{"compound": "AlGa2BN4", "space_group": "P-42m, No. 111", "system": "under biaxial strain of +1.5% in the (001) plane, other dimensions fixed", "method": "DFT-r2SCAN", "energy relative to the unstrained cell [meV/atom]": 6.702, "mean in-plane stress, positive in tension [GPa]": 7.603}
{"compound": "indium(III) chloride", "space_group": "R-3, No. 148", "system": "at a pressure of 3 GPa", "method": "HSE06+D3(BJ)", "calculated band gap [eV]": 5.1}
{"compound": "ordered Sn0.5Ge0.5N", "space_group": "I-42d, No. 122", "system": "in the ZnGeN2 lattice", "method": "DFT-r2SCAN", "mean distance to the nearest neighbour [Å]": 1.864}
{"compound": "AuLiSb2", "space_group": "C2/m, No. 12", "method": "DFT-PBEsol", "remark": "doubtful: it relaxed to a cell whose proportions differ from the given one's by over 8%", "lowest optical phonon at the zone centre (negative if imaginary) [cm⁻¹]": 67.37}
{"compound": "MoFr2OBr5", "space_group": "I4mm, No. 107", "method": "DFT-PBEsol", "calculated band gap [eV]": 0.5}
{"compound": "MgC2", "space_group": "P42/mnm", "system": "+0.8% biaxial strain in the (110) plane", "method": "DFT-r2SCAN", "energy relative to the unstrained cell [meV/atom]": 0.982, "mean in-plane stress, positive in tension [GPa]": 1.526}
{"compound": "ordered AlAs0.4Sb0.6", "space_group": "I-4m2, No. 119", "method": "PBEsol+D3", "remark": "doubtful: it includes the strain energy of another functional's geometry", "formation energy [eV per atom]": -0.2}
{"compound": "ordered Cr4Al0.5In0.5", "space_group": "P-1, No. 2", "method": "HISS", "remark": "not the ground state; doubtful", "calculated band gap [eV]": 0.0}
{"compound": "Mg2Ge2As3P", "space_group": "C2, No. 5", "method": "DFT (LDA)", "formation energy [eV per atom]": -0.3}
{"compound": "titanium(IV) nitride", "space_group": "R-3m, No. 166", "method": "vdW-DF-cx", "remark": "doubtful: it includes the strain energy of another functional's geometry", "formation energy [eV per atom]": -1.5}
{"compound": "cadmium diphosphide", "space_group": "P63/mmc, No. 194", "method": "DFT (LDA)", "remark": "doubtful: it relaxed to a cell whose proportions differ from the given one's by over 8%", "density of states within about 0.2 eV of the Fermi level [states/eV per atom]": 0.217}
{"compound": "PbGe5Si2", "space_group": "Pmm2, No. 25", "method": "GFN1-xTB (tight binding)", "density of states within about 0.2 eV of the Fermi level [states/eV per atom]": 0.105, "shear modulus (Hill average) [GPa]": 25.62, "Young's modulus (Hill average) [GPa]": 67.82, "Poisson's ratio (Hill average)": 0.324, "longitudinal speed of sound in a polycrystal [km/s]": 4.400, "transverse speed of sound in a polycrystal [km/s]": 2.246}
{"compound": "PtIrCaO6", "space_group": "P312, No. 149", "method": "PBEsol+SOC", "calculated band gap [eV]": 0.0}
{"compound": "SnLa4Se3", "space_group": "I4/mmm, No. 139", "system": "+1.6% [100] uniaxial strain, lateral dimensions fixed", "method": "HISS", "density of states within about 0.2 eV of the Fermi level [states/eV per atom]": 0.335, "energy relative to the unstrained cell [meV/atom]": 3.622, "uniaxial stress, positive in tension [GPa]": 2.338}
{"compound": "CoNiSn2", "space_group": "P-3m1", "method": "DFT-HSE06", "volume [Å³ per atom]": 17}
{"compound": "ordered Sn2.5Ge0.5C2", "space_group": "Imm2, No. 44", "method": "PET-MAD-S 1.6 (machine-learned potential)", "formation energy [eV per atom]": 0.8}
{"compound": "Al5W", "space_group": "R32, No. 155", "system": "uniaxial strain ε = +1.2% along [1-100]", "method": "DFT-r2SCAN", "lattice constant a [Å]": 4.934, "lattice constant c [Å]": 13.10, "density [g/cm³]": 5.796, "mean distance to the nearest neighbour [Å]": 2.711, "shortest distance from W to its first shell of neighbours [Å]": 2.713, "longest distance from W to its first shell of neighbours [Å]": 2.861, "experiment": "unstrained Al5W (δ, hexagonal MoAl5-type): density = 5.71 g/cm³ (X-ray)"}
{"compound": "Zn3CdSe3Te", "space_group": "P3m1, No. 156", "method": "PET-MAD-S 1.6 (machine-learned potential)", "formation energy [eV per atom]": -0.7}
{"compound": "TiRu2Ta", "space_group": "Fm-3m, No. 225", "method": "DFT-r2SCAN", "volume [Å³ per atom]": 15}
{"compound": "MoTiSi3C5", "space_group": "P3m1, No. 156", "system": "under biaxial strain of +2% in the (0001) plane", "method": "DFT-r2SCAN", "density of states within about 0.2 eV of the Fermi level [states/eV per atom]": 0.303, "energy relative to the unstrained cell [meV/atom]": 12.46, "mean in-plane stress, positive in tension [GPa]": 8.498}
{"compound": "GaInB2N4", "space_group": "I-42m, No. 121", "method": "DFT-r2SCAN", "volume [Å³ per atom]": 9}
{"compound": "ZrTlLiF6", "space_group": "P312, No. 149", "system": "under biaxial strain of +3% in the (0001) plane", "method": "DFT-r2SCAN", "strain normal to the (0001) plane [%]": -3.284}
{"compound": "CuYP2", "space_group": "I-4m2, No. 119", "method": "DFT-HSE06", "density of states within about 0.2 eV of the Fermi level [states/eV per atom]": 0.168, "mean Fermi velocity [10⁵ m/s]": 6.050}
{"compound": "Mg2Hf3GeO10", "space_group": "Cm", "method": "DFT-PBEsol", "volume [Å³ per atom]": 13}